monoclinic P21/c phase of ZrO2 with 6.25 cat.% Sc, a compensating O-vacancy site fraction of 1.56% and an uncompensated one of 1.56%, no applied stress, one SQS realization with cell contents Zr30Sc2O62 by r2SCAN+rVV10 -> lattice parameter β of the monoclinic cell 99.1 deg, unit-cell volume per cation site 34.95 Å^3
monoclinic (P21/c) HfO2, clamped to the polar phase's (001) plane at 0% biaxial strain, in its own lowest orientation by r2SCAN+rVV10 -> lattice parameter β of the monoclinic cell 98.7 deg, unit-cell volume per cation site 34.01 Å^3, in-plane film stress, averaged over the two in-plane directions (tensile > 0) -0.6 GPa